Formula; System; Theory; Remark; Result
silicon (100)-(2×1) with a single hydrogen on each dimer atom; "etch step (*Si)2SiF2 + HF(g) + HF(g) → (*Si)SiF3 + *SiH + HF(g) (HF breaking the Si-Si back bond, with a second HF as the proton's relay; once the site has reacted with 1 HF), cell area 1.18 nm²"; RPBE//r2SCAN+rVV10; "r2SCAN+rVV10 missed its lab check on barriers; other bonds change too"; "activation energy E_a, referenced to the adsorbed state 1.85 eV; transition-state energy relative to the separated reactants 1.68 eV; reverse barrier from the adsorbed products 2.42 eV"
a-SiO2 with a surface fluorine concentration of 4.1 at./nm²; "etch step (*O)SiF3 + HCl(g) → *OH + SiClF3(g) (HCl breaking the last Si-O back bond; once the site has reacted with 1 HF), Si site with initial Si-F bond lengths of 1.56, 1.57 and 1.57 Å and Si-O of 1.61 Å, cleavage of the 1.61 Å bond, 1.45 nm² surface cell"; HSE06-D3(BJ)//r2SCAN+rVV10 with a CCSD(T) cluster correction; "r2SCAN+rVV10 missed its lab check on barriers; one patch of a glass that a learned potential made; one site of one small amorphous model; the surface is metastable, as it has a lower form"; "forward barrier from the adsorbed state 1.58 eV; transition-state energy relative to the separated reactants 1.42 eV; reverse barrier from the adsorbed products 1.41 eV"
model native oxide of Mo: a-MoO3, 4.1 OH nm⁻²; reaction O-H* + RuO4 → O-RuO3(OH)*, supercell area of 1.46 nm²; optB88-vdW//r2SCAN+rVV10; "r2SCAN+rVV10 missed its lab check on barriers; from a constrained structure, not a true saddle; one patch of a glass that a learned potential made"; "activation energy E_a referenced to the adsorbed state 0.85 eV; transition-state energy relative to the separated reactants 0.30 eV"
amorphous silicon oxycarbide with 9% C and no H (modelled as Si42C10O64); reaction Si-C + NH3 → Si-NH2 + H-C of one molecule with one Si-C bond, at one 1.89 Å bond picked as typical, with the attacked Si bonded to 2 O and 2 C, and the leaving C to 4 Si at angles of 84°, 103° and 112° to the bond; PBE0-D3(BJ) on r2SCAN+rVV10 geometries; "barely checked against measurements; the glass is a bond-switching model; other bonds change too; probably about 0.2 eV too low, to judge by coupled cluster on molecules; includes the molecule's move from another atom, where it may react more easily"; E_TS − E(lowest state of the molecule beside the bond) 3.00 eV
clean Mo(110); reaction SiMe3Cl → SiC3H9* + Cl* (SiMe3Cl = chlorotrimethylsilane), supercell area of 1.12 nm²; optB88-vdW//r2SCAN+rVV10; r2SCAN+rVV10 missed its lab check on barriers; "activation energy E_a referenced to the adsorbed state 0.44 eV; transition-state energy relative to the separated reactants -0.33 eV"
NH2/NH-terminated β-Si3N4(0001) (6.0 NH2 nm⁻², 6.0 NH nm⁻²); "reaction N-H* + N-Si(SiCl3)Cl2* → (N)2Si(SiCl3)Cl* + HCl (later ligand exchange; following N-H* + Si2Cl6 → N-Si(SiCl3)Cl2* + HCl; the grafted Si is bonded to one NH of the surface; SiCl3 = trichlorosilyl), surface supercell of 1.50 nm²"; RPBE//r2SCAN+rVV10; "r2SCAN+rVV10 missed its lab check on barriers; may be largely strain; the saddle may be that of another motion"; ΔE‡ 1.51 eV
adsorbate-free α-Al2O3(0001) surface; reaction MoF6 → MoF5* + F* (dissociative adsorption), surface supercell of 1.37 nm²; HSE06-D3(BJ)//r2SCAN+rVV10; "r2SCAN+rVV10 missed its lab check on barriers; a barrierless path may exist; a lower path may exist; the path was followed in a higher electronic state; the saddle covers only part of the step; the saddle may be that of another motion; the surface has already gained unpaired spins"; E_a (relative to the adsorbed state) 0.87 eV
clean Ge(001)-2×1; reaction SiH3CH3(g) → SiH2CH3* + H* (dissociative adsorption) at neighbouring atoms of two dimers in one row (bare Ge and bare Ge), 2.56 nm² cell; rev-vdW-DF2//r2SCAN+rVV10; r2SCAN+rVV10 missed its lab check on barriers; "E_a (relative to the adsorbed state) 0.65 eV; transition-state energy relative to the separated reactants 0.25 eV; barrier for the reverse reaction 1.34 eV; maximum uphill energy along the reaction pathway, from any state to any later one 0.65 eV"
TiC (100), bare; "reaction BuSH → C4H9S* + H* (by C-H scission; BuSH = butanethiol), supercell area of 1.21 nm²"; RPBE//r2SCAN+rVV10; r2SCAN+rVV10 missed its lab check on barriers; "activation energy E_a referenced to the adsorbed state 1.43 eV; transition-state energy relative to the separated reactants 1.53 eV"
otherwise clean Si(001)-2×1; reaction F* + H* → HF(g) (recombinative desorption) at neighbouring atoms of two dimers in one row (Ge-F and Ge-H), 2.36 nm² cell; rev-vdW-DF2//r2SCAN+rVV10; "r2SCAN+rVV10 missed its lab check on barriers; a state with two lone dangling bonds may have a lower, spin-polarized form"; "ΔE‡ 1.19 eV; reverse barrier from the adsorbed products 0.43 eV"
otherwise hydrogen-terminated 4H-SiC(0001) surface with steps one bilayer high; reaction SiCl3CH3(g) → SiCl2CH3* + Cl* (dissociative adsorption) at two neighbouring atoms of a step's edge (bare C and bare C), surface supercell of 2.62 nm²; HSE06-D3(BJ)//r2SCAN+rVV10; "r2SCAN+rVV10 missed its lab check on barriers; a spin crossing wasn't calculated; the saddle may be that of another motion"; "E_a (relative to the adsorbed state) 1.24 eV; transition-state energy relative to the separated reactants 0.67 eV; barrier for the reverse reaction 2.22 eV; maximum uphill energy along the reaction pathway, from any state to any later one 1.27 eV"
TiN (100), bare; reaction Mo(NtBu)2(NMe2)2 → Mo(NtBu)2(NMe2)* + NMe2* (Mo(NtBu)2(NMe2)2 = bis(tert-butylimido)bis(dimethylamido)molybdenum), supercell area of 1.78 nm²; rev-vdW-DF2//r2SCAN+rVV10; r2SCAN+rVV10 missed its lab check on barriers; "activation energy E_a referenced to the adsorbed state 1.33 eV; transition-state energy relative to the separated reactants -2.18 eV"